[r2SCAN meta-GGA] PbCu4(AsO4)3 in P-1: mean atomic volume = 12 Å³ per atom
[r2SCAN meta-GGA] Y2Ir4CuSi3 in P-4m2, No. 115: enthalpy of formation = -1.0 eV atom⁻¹
[r²SCAN+rVV10] Y4SbAsTe2 in P2/m: elastic constant C44 = 59.1 GPa, elastic constant C55 = 58.0 GPa, elastic constant C66 = 44.7 GPa, elastic constant C15 = -22.0 GPa, elastic constant C25 = 22.1 GPa, elastic constant C35 = -0.3 GPa
[r²SCAN+rVV10] FrBiCdCl6 in P312, No. 149: distance to the convex hull = 40 meV atom⁻¹, D_calc = 3.86 g/cm^3, formation energy per atom including spin-orbit coupling = -1.489 eV atom⁻¹